Computed values

## MgS(100)/Y2O3(110) stack
r2SCAN+rVV10 results
work of separation per unit area: 0.771 J m⁻²
shortest nearest-neighbour distance across the interface: 2.01 Å
interface dipole potential step ΔV: 1.34 eV

## KLuS2(0001)/GaAs(111)B stack, lattice match 2
r2SCAN+rVV10 results
work of separation per unit area: 0.655 J m⁻²
shortest nearest-neighbour distance across the interface: 2.27 Å
interface dipole potential step ΔV: -4.45 eV

## HfTe3(001)/AlAs(110) stack
r2SCAN+rVV10 results
remark: this method failed a lab check: work of separation
work of separation per unit area: 0.423 J m⁻²

## P-4m2 CdZnTe2(001) [zincblende (100)] on P4/nmm NdOCl(001)
r2SCAN+rVV10 results
work of separation per unit area: 0.192 J m⁻²
shortest nearest-neighbour distance across the interface: 2.81 Å
interface dipole potential step ΔV: 0.268 eV

## Ru5Si3(010)/Cu(100) stack, lattice match 4
r2SCAN+rVV10 results
work of separation per unit area: 3.39 J m⁻²
shortest nearest-neighbour distance across the interface: 2.29 Å
V_CPD: -0.0157 eV

## I-42d CuInS2(110) on Pm-3m LaAlO3(110)
r2SCAN+rVV10 results
work of separation per unit area: 1.28 J m⁻²
shortest nearest-neighbour distance across the interface: 2.26 Å
interface dipole potential step ΔV: 0.748 eV

## KYS2(10-14)/NaCl(100) stack
r2SCAN+rVV10 results
work of separation per unit area: 0.241 J m⁻²
shortest nearest-neighbour distance across the interface: 2.97 Å
interface dipole potential step ΔV: 0.0895 eV

## hexagonal MoS2(0001)/SnO2(100) stack, lattice match 2
r2SCAN+rVV10 results
work of separation per unit area: 0.323 J m⁻²
shortest nearest-neighbour distance across the interface: 3.00 Å
interface dipole potential step ΔV: -0.598 eV

## P-3m1 SnSe2(0001) on I4/mcm TlInSe2(110)
r2SCAN+rVV10 results
work of separation per unit area: 0.251 J m⁻²
shortest nearest-neighbour distance across the interface: 3.52 Å
interface dipole potential step ΔV: 0.815 eV

## Fm-3m NbN(100) on Amm2 KNbO3(010)
r2SCAN+rVV10 results
remark: this method failed a lab check: work of separation
work of separation per unit area: 1.40 J m⁻²

## Fm-3m Pt(100) on P43212 ZnP2(001)
r2SCAN+rVV10 results
remark: this method failed a lab check: work of separation
work of separation per unit area: 2.75 J m⁻²

## tetragonal GeO2(110)/InGaAs2(100) [zincblende (110)] stack
r2SCAN+rVV10 results
work of separation per unit area: 1.31 J m⁻²
shortest nearest-neighbour distance across the interface: 2.16 Å
interface dipole potential step ΔV: 1.77 eV

## Gd3BiO3(20-1)/BaTe2(101) stack
r2SCAN+rVV10 results
work of separation per unit area: 1.61 J m⁻²
shortest nearest-neighbour distance across the interface: 2.89 Å
interface dipole potential step ΔV: 0.243 eV

## Ti3AlC2(0001)/Si(100) stack
r2SCAN+rVV10 results
remark: this method failed a lab check: work of separation
work of separation per unit area: 3.72 J m⁻²

## LaPt2(111)/PtSe2(0001) stack
r2SCAN+rVV10 results
work of separation per unit area: 1.61 J m⁻²
shortest nearest-neighbour distance across the interface: 2.45 Å
V_CPD: -1.54 eV

## NiAl(110)/TiAlN2(110) [rock salt (100)] stack
r2SCAN+rVV10 results
work of separation per unit area: 1.73 J m⁻²
shortest nearest-neighbour distance across the interface: 2.03 Å
V_CPD: 2.43 eV

## TiO2(100) [P42/mnm]/FeSe2(001) stack
r2SCAN+rVV10 results
work of separation per unit area: 0.375 J m⁻²
shortest nearest-neighbour distance across the interface: 2.10 Å
interface dipole potential step ΔV: 0.531 eV

## Cs2PtCl6(111)/hexagonal MoTe2(0001) stack
r2SCAN+rVV10 results
work of separation per unit area: 0.272 J m⁻²
shortest nearest-neighbour distance across the interface: 3.87 Å
interface dipole potential step ΔV: -0.216 eV

## AuZn(110)/NiSi2(110) stack
r2SCAN+rVV10 results
work of separation per unit area: 2.12 J m⁻²
shortest nearest-neighbour distance across the interface: 2.50 Å
V_CPD: 0.281 eV

## Zr(10-11)/TiAlN2(001) [rock salt (100)] stack
r2SCAN+rVV10 results
work of separation per unit area: 3.19 J m⁻²
shortest nearest-neighbour distance across the interface: 2.38 Å
V_CPD: 2.17 eV

## RuB2(001)/CaZn2As2(10-11) stack, lattice match 3
r2SCAN+rVV10 results
remark: this method failed a lab check: work of separation
work of separation per unit area: 1.89 J m⁻²

## SrZnF4(001)/Sr2TiO4(001) stack
r2SCAN+rVV10 results
work of separation per unit area: 1.22 J m⁻²
shortest nearest-neighbour distance across the interface: 1.99 Å
interface dipole potential step ΔV: 2.11 eV

## Pnma PtSi(011) on Cmcm Ta3N5(001)
r2SCAN+rVV10 results
remark: this method failed a lab check: work of separation
work of separation per unit area: 2.12 J m⁻²

## NaErS2(0001)/RbErO2(10-14) stack
r2SCAN+rVV10 results
work of separation per unit area: 0.693 J m⁻²
shortest nearest-neighbour distance across the interface: 2.17 Å
interface dipole potential step ΔV: -0.459 eV

## Bi(0001) on ZrO2(100) (polar orthorhombic hafnia structure)
r2SCAN+rVV10 results
remark: this method failed a lab check: a work of adhesion's change between two substrates
interface separation energy: 0.400 J m⁻²
W_adh (upper limit 2 × metal surface energy): 0.396 J m⁻²
contact angle θ: 74.1 degrees

## Os(0001) on Ta2C(01−12) (anti-CdI2 structure)
r2SCAN+rVV10 results
interface separation energy: 4.33 J m⁻²
W_adh (upper limit 2 × metal surface energy): 4.33 J m⁻²
contact angle θ: 79.1 degrees
interfacial separation: 2.02 Å

## Pnma CaSc2O4(001) on Pa-3 MgSe2(100)
r2SCAN+rVV10 results
work of separation per unit area: 0.877 J m⁻²
shortest nearest-neighbour distance across the interface: 2.00 Å
interface dipole potential step ΔV: -0.764 eV

## Sn(101)/TiSi2(010) [Cmcm] stack, lattice match 3
r2SCAN+rVV10 results
work of separation per unit area: 1.93 J m⁻²
shortest nearest-neighbour distance across the interface: 2.74 Å
V_CPD: 0.617 eV

## P4/mmm NbRu(101) on Fm-3m Cu(110), fit 2
r2SCAN+rVV10 results
work of separation per unit area: 3.77 J m⁻²
shortest nearest-neighbour distance across the interface: 2.52 Å
V_CPD: 0.0650 eV

## Sn(110)/CuS2(100) stack
r2SCAN+rVV10 results
work of separation per unit area: 0.815 J m⁻²
shortest nearest-neighbour distance across the interface: 2.66 Å
V_CPD: -0.736 eV

## Bi4O7(010)/TlInSe2(100) stack
r2SCAN+rVV10 results
work of separation per unit area: 0.270 J m⁻²
shortest nearest-neighbour distance across the interface: 3.26 Å
interface dipole potential step ΔV: -0.898 eV

## Cmce Ba5Sb4(100) on Pm-3m SrTiO3(100)
r2SCAN+rVV10 results
work of separation per unit area: 1.30 J m⁻²
shortest nearest-neighbour distance across the interface: 2.54 Å
interface dipole potential step ΔV: 0.544 eV